Calculated properties

[hybrid DFT (HSE06)] ZrTi3Pt4Pd8 (I4/mmm): computed band gap E_g = 0.0 eV
[DFT-PBEsol] Ta4CoSi (P4/mcc), (101) surface, 3.9 Å film: computed band gap E_g = 0.0 eV
[HSE12] NbVAu (Cmmm, no. 65): computed band gap E_g = 0.0 eV
[r²SCAN+D3(BJ)] ThOPo (P4/nmm, no. 129), atomically thin sheet, 2L: computed band gap E_g = 0.9 eV
[hybrid DFT (HSE06)] GdCuGe (P6_3/mmc, no. 194): computed band gap E_g = 0.0 eV
[hybrid DFT (HSE06)] RhCo8(100) surface (I4/mmm, no. 139), 7.5 Å thin film: computed band gap E_g = 0.0 eV
[hybrid DFT (HSE06)] Y2IrSi2, (100)-oriented film, thickness t ≈ 13 Å (ordered-cell indices): computed band gap E_g = 0.0 eV
[DFT (r2SCAN)] La2Zn2In (P4/mbm): computed band gap E_g = 0.0 eV
[hybrid DFT (HSE06)] TaCu (P4/nmm, no. 129): computed band gap E_g = 0.0 eV
[hybrid DFT (HSE06)] GdAg2 (I4/mmm, no. 139): computed band gap E_g = 0.0 eV
[GAM] YbZnPb(10-10) surface (P6_3mc, no. 186), 4.1 Å thin film (remark: 4f levels left out): computed band gap E_g = 0.0 eV
[DFT (r2SCAN)] Cd4Zn6SeS3Te6 (Cm, no. 8): computed band gap E_g = 0.5 eV
[OFR2] Sn2HgBi2 (P4/mbm, no. 127): computed band gap E_g = 0.0 eV
[hybrid DFT (HSE06)] AlGa5N5P (P1, no. 1): computed band gap E_g = 2.5 eV
[hybrid DFT (HSE06)] Nb2TaMo5W (Cm, no. 8): computed band gap E_g = 0.0 eV
[hybrid DFT (HSE06)] LaAu4AgGa2(11-20) surface (R-3m, no. 166), 8.9 Å thin film: computed band gap E_g = 0.0 eV